Simulation summary

MS-PBEl predicts that the (0 1 0) surface plane of Fe₂Pt₃ (Fdd2) (12.9 Å thick film) (remark: doubtful: the cells may differ in a second way, such as a distortion that only some of them made, so their differences needn't come from the stated change) has a density of states within about 0.2 eV of the Fermi level of 0.792 states/eV per atom, a spin polarisation near the Fermi level of -48.35 % and a largest spin moment on one atom of 3.261 μB.
HSE06 predicts that the (1 0 1) surface plane of BaMg (P4/mmm) (12.1 Å thick film) has a calculated band gap of 0.00 eV.
PBEsol predicts that Pd₆Zn₂B (Fm3̄m) has a Poisson's ratio (Hill average) of 0.368, a longitudinal speed of sound in a polycrystal of 4.896 km/s, a transverse speed of sound in a polycrystal of 2.240 km/s and an elastic Debye temperature of 313.7 K.
LDA gives Ti2SiGe (Pmmm) a density of states within about 0.4 eV of the Fermi level of 0.655 states/eV per atom.
HSE06 gives Rh substituting for In in chalcopyrite CuInSe2 (I-42d) (1 in 8) (remark: doubtful: it includes the strain energy of another functional's geometry) a substitution energy of 2.39 eV.
vdW-DF-cx predicts that the (1 0 0) surface plane of LaY₂In (I4̄m2) (9.5 Å thick film) (remark: doubtful: it includes the strain energy of another functional's geometry) has a surface energy of 1.20 J/m2.
LDA predicts that the (1 1 1) surface plane of Sc₆Sn₂N (Fm3̄m) (5.1 Å thick film) has a density of states within about 0.2 eV of the Fermi level of 1.435 states/eV per atom.
MS1 gives a neutral gallium-site vacancy (V(Ga)) (4-fold site) in ordered SrAu₂In₀.₅Ga₁.₅ (P4̄m2) (30-site supercell, all Δμ = 0 relative to the elemental phases) (remark: doubtful: it includes the strain energy of another functional's geometry) a formation energy of 1.11 eV.
PBEsol predicts that the (1 0 0) surface plane of NpAu₂Si₂ (I4/mmm) (8.3 Å thick film) has a work function of 4.28 eV.
HSE06 gives the (112̄0) surface plane of La₃Te₂S (P3̄m1) (8.6 Å thick film) (remark: doubtful: it includes the strain energy of another functional's geometry) a surface energy of 0.77 J/m2.
r²SCAN predicts that LaMoN₃ (P2₁/m) has a volume of 16.9 Å³/atom.
PBEsol predicts that the (1 0 0) surface plane of Zr₂In (C2/m) (11.5 Å thick film) has a work function of 4.47 eV.
PBEsol predicts that Ga₆N₃P₂As (C222) has a shear modulus (Hill average) of 67.45 GPa, a Young's modulus (Hill average) of 170.0 GPa, a Poisson's ratio (Hill average) of 0.260 and a Vickers hardness (empirical estimate) of 10.19 GPa.
PBEsol gives Mn₃CoFe₆Ni₆ (I4mm) a magnetic moment of 1.66 μB/atom.
r2SCAN+rVV10 gives ordered PtS₀.₂₅Se₁.₂₅Te₀.₅ (P3m1) a density of states within about 0.4 eV of the Fermi level of 0.289 states/eV per atom.
HSE06 predicts that neutral interstitial boron (Bᵢ) in PbB₂ZrO₆ (R3̄) (simulation box of 30 atoms) has a largest shift of a host atom of 1.703 Å.